Computed values

With r²SCAN, we obtain for an O atom (bonded to 3 Ga; 3.23 Å from the defect) at an O vacancy (charge 0; the missing O was bonded to 3 Ga; nearest metals Ga at 1.4 Å, Ga at 1.6 Å, Ga at 2.6 Å, Ga at 3.3 Å and Ga at 3.3 Å) in amorphous Ga-Zn oxide (Ga:Zn = 5:1) (remark: not checked against measurements; a learned potential made the glass; includes a lasting rearrangement of the glass; with the core hole its sign may differ) an initial-state ΔBE(O 1s) vs. the O mean in the defect-free film of 0.00 eV and an initial-state contribution to the O 1s binding energy shift, referenced to the same atom with no defect present of -0.20 eV.

With r2SCAN+rVV10, we obtain for the perovskite polymorph of KNbO<sub>3</sub> ((110) film at 0% biaxial strain, space group R3m) (remark: not checked against measurements; one mode may be slightly unstable) an effective coordination number (ECoN) of Nb of 5.4, a maximum Nb displacement from the ideal position of 0.18 Å and a maximum O displacement from the ideal position of 0.01 Å.

With r2SCAN+rVV10, we obtain for an M-phase (P21/c) ZrO<sub>2</sub> (-111) film with 6 layers of metal ions and vacuum on both sides (with 2 H2O taken up on each face, doped with 1 Sr for Zr and 1 O vacancy per 44 Å² cell, dopants in the outermost cation layer) (remark: not checked against measurements; includes a lasting rearrangement of the host) an E<sub>sol</sub> vs. SrO (rock salt, consumed) and ZrO<sub>2</sub> (monoclinic, released) of -0.637 eV per Sr.

With HSE, we obtain for C on N's site in GaAl7N8 [Cm] (an ordered alloy, on the 2a site with 3 Al + 1 Ga neighbours at a mean 1.91 Å) (remark: not checked against measurements) a lower limit of the stable charge states of -1 e.

Calculations on Cl diffusing along the Σ11 (113)[1-10] STGB of fcc Cu with RPBE (remark: the same calculation in r2SCAN missed its lab check) yield a ΔE<sub>sub</sub> of Cl relative to the most stable Cl state there of 0.00 eV, an energy difference between the substitutional Cl–vacancy pair on Cu sites and the most stable state of Cl there of 0.09 eV and an energy of interstitial or interstitialcy Cl above the most favourable Cl configuration there of 1.29 eV.

With r2SCAN with half a core hole, we obtain for an O atom (neighbours In at 2.11 Å (which has 6 O), In at 2.11 Å (5 O), In at 2.20 Å (6 O)) in indium zinc oxide (amorphous, 2 In per 1 Zn) (defect-free, quenched sample 4, 1 eV broadening, energy scale calibrated to ZnO's measured peak) (remark: not checked against measurements; a learned potential made the glass) an O K-edge σ<sub>abs</sub> at peak 1 of 2 of 1.44 Mb and an O K-edge XAS intensity at the top of peak 2 of 2 (as a cross section) of 0.77 Mb.

With HISS + transition-state theory with r2SCAN prefactors, we obtain for interstitial O in amorphous InGaZnO4 of low density (5.24 g/cm³) (mean over sites) (remark: a learned potential made the glass; not checked against measurements; it may sooner change its charge at some sites; a lower hop is often missed) a log10(rate/s⁻¹) of the lowest-barrier onward hop of the spare oxide ion, q = -2, T = 100 °C of -0.6, a log10(rate/s⁻¹) of the lowest-barrier onward hop of the spare oxide ion, q = -2, T = 250 °C of 3.2 and a log10(rate/s⁻¹) of the lowest-barrier onward hop of the spare oxide ion, q = -2, T = 400 °C of 5.3.

Calculations on Al on La's site next to Ge on La's site in hexagonal La2O3 [P-3m1] (in its lowest form at each charge) with HSE (remark: depends on the cell's size; not checked against measurements) yield a ΔE<sub>f</sub> (q = -3, E<sub>F</sub> = E<sub>VBM</sub>) at a hydrostatic volume change ΔV/V<sub>0</sub> = -1.5% of 103 meV, a ΔE<sub>f</sub> (q = -3, E<sub>F</sub> = E<sub>VBM</sub>) at a hydrostatic volume change ΔV/V<sub>0</sub> = +1.5% of -139 meV, an E<sub>form</sub>(ε<sub>biax</sub> = -2%) − E<sub>form</sub>(ε<sub>biax</sub> = 0), (001) plane, q = -3, E<sub>F</sub> = E<sub>V</sub> of -45 meV, an E<sub>form</sub>(ε<sub>biax</sub> = +2%) − E<sub>form</sub>(ε<sub>biax</sub> = 0), (001) plane, q = -3, E<sub>F</sub> = E<sub>V</sub> of -583 meV, a change in defect formation energy at -1% strain under uniaxial stress along [100] for charge state -3, most favorable orientation, Fermi level at the VBM of -148 meV and a change in defect formation energy at +1% strain under uniaxial stress along [100] for charge state -3, most favorable orientation, Fermi level at the VBM of -154 meV.

With r²SCAN, we obtain for the P<sub>Si</sub>–H<sub>i</sub> complex in beta-silicon carbide (3C polytype, charge 0, C3v symmetry, local vibrational mode: the 3rd highest of 4 found about its light atoms, mostly of atoms other than the defect's H and P, 2-fold degenerate, in a phonon gap) (remark: the defect has a further local mode, which wasn't calculated) a kinetic energy fraction of the mode localised on the largest contributor of the 3 C neighbours at 1.84 Å from the defect P of 0.15, a 2nd largest fractional contribution to the mode kinetic energy among the 3 C neighbours 1.84 Å away from the P of the defect of 0.12, a kinetic energy fraction of the mode localised on the 3rd largest contributor of the 3 C neighbours at 1.84 Å from the defect P of 0.11, a normalized kinetic energy distribution (KED) weight of the C atom contributing most to the mode out of 3 nearby of 0.06, a squared amplitude of the normalized mass-weighted eigenvector on a C atom 1.90 Å from the defect P of 0.06 and a fraction of the mode's kinetic energy on a nearby C atom (2nd largest contribution among 3 such atoms) of 0.05.

With r2SCAN+rVV10, we obtain for a Hf atom (bonded to 10 C and 2 Cl, and to O of the surface) of intact adsorbed HfCp2Cl2 on dried amorphous SiO2, with strained, exposed Si and 1.4 free OH per nm² (coverage 0.69 per nm²) (remark: one small patch, and a learned potential made the glass; the surface is metastable, as it has a lower form) a minimum Hf–C bond length of 2.47 Å, a largest bond length d(Hf–C) of 2.54 Å, a minimum Hf–Cl bond length of 2.65 Å, a largest bond length d(Hf–Cl) of 2.69 Å, a Hf(adsorbate)-O(surface) bond distance of 2.14 Å and a Δz above the uppermost heavy atom of the adsorbate-free surface of 1.7 Å.

Calculations on the reaction OMe* → H2C=O* + H* (ligand's decomposition on a metal; following MeOH → OMe* + H) on unpassivated Pt(111) surface (1.07 nm² cell) with r2SCAN+rVV10 (remark: its electronic state is in doubt) yield a barrier height of 0.26 eV and an energy barrier of the reverse step of 0.34 eV.

Calculations on gaseous Pd(NH2)(acac)⁻ (anion of: (acetylacetonato)(amido)palladium) with ωB97M-V//ωB97X-D3(BJ) yield a 2S+1 (ground state) of 2.

Calculations on the reaction Mo(CH2CHCH2)Cp(CO)2* → Mo(CH2CHCH2)(CO)2* + (Cp)* on Mo(321) precovered with 1.8 (Cp) per nm² (1.67 nm² cell) with RPBE//rev-vdW-DF2 (remark: an adsorbate's ring lies on the surface, and has nearly left its metal; it may split as it lands; the barrier may be far too high, as the path may not begin at the reactant's lowest pose; a lower path, on which other bonds change too, may exist; only an estimate, as no saddle converged) yield an energy barrier for the surface reaction from the adsorbed initial state of 4.76 eV.

Calculations on Ta(CH<sub>3</sub>O)Cl<sub>4</sub> + CH<sub>3</sub>OH → Ta(CH<sub>3</sub>O)<sub>2</sub>Cl<sub>3</sub> + HCl (gas-phase protonolysis) with transition-state theory with Eckart tunneling on PW6B95-D3(BJ)//ωB97X-D3(BJ) (remark: the same calculation in ωB97M-V missed its lab check on rates; overstated, as the saddle lies below the reactants) yield a log10 rate constant (cm3 molecule-1 s-1, 100 °C, high-P limit) of -14.1, a log10 rate constant (cm3 molecule-1 s-1, 200 °C, high-P limit) of -14.2, a log10 rate constant (cm3 molecule-1 s-1, 300 °C, high-P limit) of -14.3 and a log10 rate constant (cm3 molecule-1 s-1, 400 °C, high-P limit) of -14.3.

Calculations on the reaction O-Ti(OtBu)3* + H2O → O-Ti(OH)(OtBu)2* + tBuOH (co-reactant's ligand exchange; following O-H* + Ti(OtBu)4 → O-Ti(OtBu)3* + tBuOH; the grafted Ti is bonded to one O and one OH of the surface) on hydroxylated anatase TiO<sub>2</sub>(001) with 4.7 terminal OH/nm² (1.28 nm² cell) with transition-state theory on r2SCAN+rVV10 (remark: this method missed its lab check on barriers; the products lie above the transition state) yield a log₁₀ of the rate of crossing the barrier from the gas, per free site, in s⁻¹, at p = 1 Torr and T = 100 °C of 4.9, a log₁₀ of the rate of crossing the barrier from the gas, per free site, in s⁻¹, at p = 1 Torr and T = 200 °C of 4.2, a log₁₀ of the rate of crossing the barrier from the gas, per free site, in s⁻¹, at p = 1 Torr and T = 300 °C of 3.8, a log₁₀ of the rate of crossing the barrier from the gas, per free site, in s⁻¹, at p = 1 Torr and T = 400 °C of 3.5, a log₁₀ of the first-order rate constant for reaction from the adsorbed state, in s⁻¹, at 100 °C of 7.9 and a log₁₀ of the first-order rate constant for reaction from the adsorbed state, in s⁻¹, at 200 °C of 8.9.

With DD-PBE0 on HSE06 geometries, we obtain for the point defect Co<sub>Hf</sub> in hafnium silicate [I4<sub>1</sub>/amd, #141] (charge -3, spin 1, about C2v symmetry, nucleus: Si with 4 O at 1.60 to 1.64 Å, 3.48 Å from the atom with the most spin, mean of 2 alike) (remark: the isotropic part lacks core polarization) an isotropic hyperfine constant a(²⁹Si) of -1.58 MHz and an axial spin-dipolar term b of the ²⁹Si A-tensor (A∥ = a<sub>iso</sub> + 2b) of -0.39 MHz.